When an O atom (bonded to C and Si) of intact adsorbed SiPh(OMe)3 on hydroxylated monoclinic HfO₂ (1̄11) facet with 2.3 terminal OH and 2.3 μ-OH groups per nm² (coverage 0.76 × 10¹⁴ cm⁻²) is calculated with HSE06 ΔSCF on r²SCAN+rVV10 geometries (remark: not checked against measurements), the core-level O 1s binding-energy shift (relative to O bonded to C and Si in gaseous SiPh(OMe)3, 1.42 and 1.63 Å from its heavy neighbours) is -1.26 eV.
When an O atom (neighbours Ga at 1.85 Å (which has 4 O), In at 2.19 Å (5 O), In at 2.20 Å (6 O), In at 2.39 Å (6 O); 2.52 Å from the defect) at an O vacancy (charge +2; the missing O was bonded to 3 In; nearest metals In at 1.8 Å, In at 2.1 Å, In at 2.5 Å, In at 3.3 Å and Ga at 3.3 Å) in amorphous In-Ga oxide (In:Ga = 2:1) is calculated with LAK ΔSCF on r²SCAN geometries (remark: not checked against measurements; a learned potential made the glass; includes a lasting rearrangement of the glass; without the cell's charged background, about 0.2 eV higher per unit of positive charge), the O 1s XPS binding energy shift vs. the mean over O atoms in the defect-free film is 0.64 eV.
We ran r²SCAN ΔSCF on an O atom (neighbours Zn at 1.90 Å (which has 4 O), In at 2.08 Å (5 O), In at 2.15 Å (6 O), In at 2.28 Å (6 O)) in amorphous InGaZnO_x (In/Ga/Zn molar ratio 2/1/3) (no defects, quench #3) (remark: not checked against measurements; a learned potential made the glass) and found that its O 1s XPS binding energy shift vs. the mean over O atoms in the defect-free film is -0.04 eV.
We ran LAK ΔSCF on r²SCAN geometries on an O atom (bonded to 3 Al at 1.82 to 1.88 Å; 2.8 Å from the defect's centre; 3.3 Å into the amorphous Al2O3 from the electrode's outer plane) at interstitial O (1.3 Å outside the electrode's outer plane) in a stack of amorphous Al₂O₃ film with W(110) top and bottom electrodes and 6.2 × 10¹⁴ cm⁻² of extra oxygen (remark: atoms' shifts narrowly missed their lab check; one small model of the interface; the stack has a lower, rebuilt form; the shift's zero is unsure by a few tenths of an eV) and found that its O 1s core-level shift relative to the mean binding energy 3 to 5.5 Å from the metal in defect-free amorphous Al₂O₃ is -0.42 eV.
We ran r²SCAN ΔSCF on a hydroxyl's O at interstitial H (charge -1; with two electrons trapped on metals) in amorphous InGaO_x (In/Ga = 1/1) (remark: a learned potential made the glass; without the cell's charged background, about 0.2 eV higher per unit of positive charge; some sites may ionize in a larger cell; some sites aren't minima in HSE06; most sites include a lasting rearrangement of the glass; most sites are probably less stable than at charge +1) and found that its O 1s BE shift vs. the defect-free film's O mean (average of 32 sites) is 1.02 eV, its shift in O 1s core-electron binding energy (ΔCEBE) from the O average of the film without defects, minimum of 32 sites is 0.13 eV, its highest O 1s core-level shift among 32 sites, relative to the mean O 1s binding energy of the defect-free film is 2.22 eV, its mean shift in O 1s core-electron binding energy (ΔCEBE) across the 3 sites whose first coordination shell is 2 Ga, measured from the O average in the defect-free film is 1.33 eV, its ΔBE(O 1s) vs. the defect-free film's O mean, avg. of the 9 sites bonded to 2 In + 1 Ga is 1.16 eV and its mean shift in O 1s core-electron binding energy (ΔCEBE) across the 7 sites whose first coordination shell is 3 In, measured from the O average in the defect-free film is 1.02 eV.
When an O atom (bonded to H and C, and to La of the surface; donating an H bond to O) of intact adsorbed acetylacetone (enol) on bare hexagonal La2O3(0001) (coverage 0.83 per nm²) is calculated with HSE06 ΔSCF on r²SCAN+rVV10 geometries (remark: its lab check passed, but had no case like this; the substrate's O line converged slowly; at best metastable, as a reacted form is lower; a little less sure, as it converged slowly), the EB(O 1s) − EB(substrate O 1s) is 3.63 eV.
When an O atom (bonded to 2 Si at 1.62 to 1.64 Å with an angle of 129°; 2.8 Å from the defect's centre; 4.9 Å into the amorphous SiO2 from the interface) at a Si dangling bond (backed by three O) with added OH (charge 0; 5.4 Å into the amorphous SiO2 from the interface) in a stack of nitrided SiO2 on Si(001) is calculated with r²SCAN ΔSCF on HSE06 geometries (remark: atoms' shifts narrowly missed their lab check; one small model of the interface), the O 1s core-level shift relative to the same atom in the defect-free structure is 0.35 eV.
We ran r²SCAN ΔSCF on an O atom (neighbours Zn at 1.97 Å (which has 5 O), In at 2.12 Å (5 O), In at 2.14 Å (5 O), Zn at 2.27 Å (5 O)) in amorphous InGaZnO_x (In/Ga/Zn molar ratio 5/1/3) (no defects, quench #6) (remark: not checked against measurements; a learned potential made the glass) and found that its O 1s XPS binding energy shift vs. the mean over O atoms in the defect-free film is -0.19 eV.
When an O atom (bonded to 3 Al at 1.83 to 2.13 Å and 1 In at 2.36 Å; 2.3 Å from the defect's centre; 2.0 Å into the amorphous Al2O3 from the interface) at an O vacancy (charge 0; 1.2 Å into the amorphous Al2O3 from the interface) in a stack of amorphous Al2O3 on amorphous In3GaZn2O8 is calculated with PBEsol ΔSCF on HSE06 geometries (remark: atoms' shifts narrowly missed their lab check; one small model of the interface), the O 1s XPS peak shift toward higher binding energy from the average position inside the amorphous Al₂O₃ before the defect is introduced is 0.24 eV, the O 1s core-level shift in the initial-state approximation, relative to the average for atoms inside the amorphous Al₂O₃ in the absence of the defect is 1.07 eV and the final-state shift ΔEFS(O 1s) vs. the mean line inside a-Al₂O₃ without the defect is -0.83 eV.
We ran LAK ΔSCF on r²SCAN geometries on the O atom (of those within 4 Å) whose 1s level changes most at an O vacancy (charge +2) in amorphous InZnO_x (In/Zn = 1/5) (remark: not checked against measurements; a learned potential made the glass; without the cell's charged background, about 0.2 eV higher per unit of positive charge; some sites aren't minima in HSE06; some sites include a lasting rearrangement of the glass) and found that its O 1s BE shift vs. the defect-free film's O mean (average of 25 sites) is 0.35 eV, its shift in O 1s core-electron binding energy (ΔCEBE) from the O average of the film without defects, minimum of 25 sites is -0.68 eV, its highest O 1s core-level shift among 25 sites, relative to the mean O 1s binding energy of the defect-free film is 0.90 eV, its ΔBE(O 1s) vs. the defect-free film's O mean, avg. of the 3 sites bonded to 2 In + 2 Zn is 0.16 eV, its ΔBE(O 1s) vs. the defect-free film's O mean, avg. of the 11 sites bonded to 1 In + 3 Zn is 0.36 eV and its mean shift in O 1s core-electron binding energy (ΔCEBE) across the 9 sites whose first coordination shell is 4 Zn, measured from the O average in the defect-free film is 0.37 eV.
We ran r²SCAN ΔSCF on HSE06 geometries on an O atom (bonded to 4 Al at 1.78 to 2.16 Å; 4.9 Å from the defect's centre; 3.3 Å into the amorphous Al2O3 from the interface) at interstitial H (charge +1; 1.8 Å into the amorphous Al2O3 from the interface) in a stack of amorphous Al₂O₃ capped with amorphous ZrO₂ (remark: atoms' shifts narrowly missed their lab check; one small model of the interface) and found that its O 1s core-level shift relative to the same atom in the defect-free structure is 0.16 eV.
When an added O atom (bonded to 5 Ti at 2.08 to 2.24 Å; in the electrode's outer plane against the amorphous HfO2) at O on N's site (in the electrode's outer plane against the amorphous HfO2) in a stack of amorphous HfO2 and amorphous SiO2 between TiN(001) electrodes with 1.7 more O per nm² is calculated with PBEsol ΔSCF on r²SCAN geometries (remark: atoms' shifts narrowly missed their lab check; one small model of the interface; the stack has a lower, rebuilt form; the shift's zero is unsure by a few tenths of an eV), the O 1s core-level shift relative to the mean binding energy 3 to 5.5 Å from the metal in defect-free amorphous HfO₂ is -0.50 eV, the initial-state O 1s binding-energy shift with respect to the mean peak position 3–5.5 Å from the metal in amorphous HfO₂ without the defect is 0.32 eV and the final-state (screening) contribution to the O 1s binding-energy shift with respect to the mean peak position 3–5.5 Å from the metal in amorphous HfO₂ without the defect is -0.82 eV.
We ran PBEsol ΔSCF on r²SCAN+rVV10 geometries on an O atom (bonded to C, and to Al of the surface) of intact adsorbed HCHO on clean α-Al₂O₃(0001) (coverage 0.73 × 10¹⁴ cm⁻²) (remark: not checked against measurements) and found that its O 1s core-level shift (CLS) from the line of O bound to C in gas-phase HCHO is -3.33 eV.
When an O atom (of a hydroxyl; neighbours Ga at 1.90 Å (which has 4 O), In at 2.27 Å (6 O), In at 2.60 Å (6 O); H at 0.973 Å; 0.97 Å from the defect) at interstitial H (charge -1; as a hydroxyl; nearest metals Ga at 2.5 Å, In at 2.7 Å, In at 3.0 Å, Ga at 3.1 Å and Zn at 3.1 Å) in amorphous InGaZnO_x (In/Ga/Zn molar ratio 1/2/1) is calculated with r²SCAN ΔSCF (remark: a learned potential made the glass; it may ionize in a larger cell; metals trap two of the electrons, and in HSE06 such forms are almost never as stable as charge +1; without the cell's charged background, about 0.2 eV higher per unit of positive charge), the O 1s XPS binding energy shift vs. the mean over O atoms in the defect-free film is 1.85 eV.
When an O atom (bonded to 3 Al at 1.72 to 2.02 Å; 2.4 Å from the defect's centre; 2.3 Å into the amorphous Al2O3 from the interface) at an O vacancy (charge 0; 3.8 Å into the amorphous Al2O3 from the interface) in a stack of Al₂O₃/Si(001) is calculated with HSE06 ΔSCF (remark: atoms' shifts narrowly missed their lab check; one small model of the interface; includes a wider rearrangement of the stack), the O 1s core-level shift relative to the same atom in the defect-free structure is -0.94 eV.
We ran r²SCAN ΔSCF on an O atom (neighbours Ga at 1.89 Å (which has 4 O), Ga at 1.93 Å (5 O), In at 2.23 Å (6 O), In at 2.51 Å (5 O); 3.37 Å from the defect) at an O vacancy holding one H (charge +1; as H on metal; the missing O was bonded to 1 In, 1 Ga and 2 Zn; nearest metals Zn at 1.9 Å, Zn at 2.0 Å, Ga at 2.1 Å, In at 2.4 Å and In at 3.3 Å) in amorphous InGaZnO_x (In/Ga/Zn molar ratio 2/3/1) (remark: not checked against measurements; a learned potential made the glass; without the cell's charged background, about 0.2 eV higher per unit of positive charge) and found that its O 1s XPS binding energy shift vs. the mean over O atoms in the defect-free film is 0.43 eV.
We ran LAK ΔSCF on r²SCAN geometries on an O atom (neighbours Zn at 1.95 Å (which has 4 O), Zn at 2.00 Å (4 O), Ga at 2.04 Å (4 O), Zn at 2.05 Å (4 O); 2.57 Å from the defect) at interstitial H (charge -1; as H on metal; nearest metals Ga at 1.7 Å, Zn at 1.7 Å, Ga at 2.6 Å, Zn at 2.9 Å and Zn at 3.3 Å) in amorphous GaZnO_x (Ga/Zn = 1/2) (remark: not checked against measurements; a learned potential made the glass; usually not the lowest form at this charge; without the cell's charged background, about 0.2 eV higher per unit of positive charge) and found that its O 1s XPS binding energy shift vs. the mean over O atoms in the defect-free film is 0.00 eV.
We ran r²SCAN ΔSCF on an O atom (bonded to 4 Al at 1.84 to 2.18 Å; 2.9 Å from the defect's centre; 5.0 Å into the amorphous Al2O3 from the electrode's outer plane) at an O vacancy (2.1 Å into the amorphous Al2O3 from the electrode's outer plane) in a stack of amorphous Al₂O₃ layer between (001)-oriented TiN electrodes with an additional 5.2 oxygen atoms per square nanometre (remark: atoms' shifts narrowly missed their lab check; one small model of the interface; the stack has a lower, rebuilt form) and found that its O 1s core-level shift relative to the same atom in the defect-free structure is 1.14 eV.
We ran HSE06 ΔSCF on r²SCAN geometries on an O atom (of a hydroxyl; neighbours Ga at 1.85 Å (which has 4 O), In at 2.20 Å (6 O); H at 1.003 Å; 1.0 Å from the defect) at interstitial H (charge +1; as a hydroxyl; nearest metals Ga at 2.4 Å, Ga at 2.5 Å, In at 2.6 Å, Ga at 2.9 Å and In at 3.3 Å) in amorphous In-Ga oxide (In:Ga = 1:2) (remark: a learned potential made the glass; includes a lasting rearrangement of the glass; without the cell's charged background, about 0.2 eV higher per unit of positive charge) and found that its O 1s XPS binding energy shift vs. the mean over O atoms in the defect-free film is 0.66 eV.
When an O atom (bonded to 1 H at 1.04 Å and 2 Si at 1.74 to 1.79 Å; bonded to the added H; 0.4 Å into the amorphous SiO2 from the interface) at interstitial H (charge +1; 1.3 Å into the amorphous SiO2 from the interface) in a stack of SiO₂ on (11̄00) 4H-SiC is calculated with HSE06 ΔSCF (remark: atoms' shifts narrowly missed their lab check; one small model of the interface), the O 1s core-level shift relative to the same atom in the defect-free structure is 2.87 eV.
When an O atom (neighbours Ga at 1.83 Å (which has 5 O), Ga at 1.92 Å (5 O), Ga at 1.96 Å (5 O); 2.17 Å from the defect) at an O vacancy holding one H (charge +1; as H on metal; the missing O was bonded to 3 Ga; nearest metals Ga at 1.6 Å, Ga at 2.8 Å, Ga at 3.0 Å, Ga at 3.1 Å and Ga at 3.3 Å) in non-crystalline Ga₂O₃ is calculated with r²SCAN ΔSCF (remark: not checked against measurements; a learned potential made the glass; without the cell's charged background, about 0.2 eV higher per unit of positive charge), the O 1s XPS binding energy shift vs. the mean over O atoms in the defect-free film is 0.53 eV.
We ran r²SCAN ΔSCF on r²SCAN+rVV10 geometries on an O atom (in C2H3O2; bonded to C; accepting an H bond from N) of reacted acetic acid (split into C2H3O2 (on Si) and H (on N)) on amorphous Si₃N₄ surface bearing 4.3 F nm⁻² and 4.3 NH nm⁻² (coverage 0.86 × 10¹⁴ cm⁻²) (remark: not checked against measurements; one small patch, and a learned potential made the glass; the surface is metastable, as it has a lower form; other products may be lower) and found that its O 1s core-level shift (CLS) from the line of O bound to C in gas-phase AcOH is -1.11 eV, its initial-state contribution to the O 1s core-level shift relative to O bonded to C in gas-phase AcOH is 0.48 eV and its final-state relaxation contribution to the O 1s chemical shift from oxygen bonded to carbon in the free AcOH molecule is -1.59 eV.
We ran LAK ΔSCF on r²SCAN geometries on an O atom (neighbours In at 2.08 Å (which has 5 O), In at 2.22 Å (5 O), In at 2.25 Å (5 O), In at 2.36 Å (6 O)) in amorphous In-Ga-Zn oxide (In:Ga:Zn = 10:1:1) (defect-free, quenched sample 5) (remark: not checked against measurements; a learned potential made the glass) and found that its O 1s XPS binding energy shift vs. the mean over O atoms in the defect-free film is 0.22 eV.
We ran PBEsol ΔSCF on HSE06 geometries on an O atom (bonded to 3 Hf at 2.01 to 2.07 Å; 2.4 Å from the defect's centre; 1.2 Å into the amorphous HfO2 from the SiO2/HfO2 interface nearest the channel's lower face) at interstitial H (charge -1; 0.3 Å into the amorphous HfO2 from the SiO2/HfO2 interface nearest the channel's lower face) in a stack of HfO₂ on SiO₂/Si(110) (remark: atoms' shifts narrowly missed their lab check; one small model of the interface) and found that its O 1s core-level shift relative to the same atom in the defect-free structure is -0.34 eV, its contribution of initial-state effects to the oxygen 1s XPS shift compared with the same atom without the defect is -0.36 eV and its O 1s ΔBE, final-state part (with defect minus without, same atom) is 0.02 eV.